compound  space group  system  functional  remark  ΔE_f [eV]
In6P3As2Sb  P1  neutral interstitial In, 24-atom cell, from the pure elements  revTPSS  doubtful: it includes the strain energy of another functional's geometry  2.54
SiGe7  Cm  neutral Ge vacancy defect (site 6 of 7), 32-atom cell, Ge-rich  DFT-PBE  -  2.17